compound  space group  case  theory  result
KTaO3  No. 221  (110)-plane biaxial strain: +1.5%, cell clamped out of plane  r2SCAN  total energy per atom referenced to zero strain 8.172 meV/atom; mean biaxial stress (tension positive) 7.021 GPa
Sc3InN4  I4/mmm  +1% uniaxial strain along [001]  PET-OMAD-S (machine-learned potential)  total energy per atom referenced to zero strain 0.927 meV/atom; applied uniaxial stress (σ > 0 for tension) 2.637 GPa